Simulation summary

We ran ωB97M-V/SMD//B3LYP-D4 on the second transition state in the aqueous cleavage of the Si-O bond of Si(NH2)(OH)2-OSiH3 (a cluster model of silicon oxynitride) by two HF (3 further explicit waters, etchant at 1 mol/L, its parts already together, associative path; at this point: Si-F forms and 3 H transfers) and found that its Si-O WBO (bond to leaving group) is 0.61, its net atomic charge of the silicon centre from intrinsic atomic orbitals is 1.88 e, its IAO partial charge of the leaving oxygen atom is -1.04 e and its Si-F WBO (bond being formed) is 0.21.

We ran ωB97M-V/SMD//B3LYP-D4 on the first transition state in the aqueous cleavage of the Si-O bond of Si(OSiH3)3-OSiH3 (a cluster model of SiO2) by two HF (3 further explicit waters, etchant at 1 mol/L, its parts already together, associative path; at this point: Si-F forms and H transfer) and found that its Si-O WBO (bond to leaving group) is 0.59, its net atomic charge of the silicon centre from intrinsic atomic orbitals is 1.89 e, its IAO partial charge of the leaving oxygen atom is -1.00 e and its Si-F WBO (bond being formed) is 0.23.